## Si: silicon with 3 O added and 1 Si removed, structure dd0155
PBEsol results
E − E_initial: 1.08 eV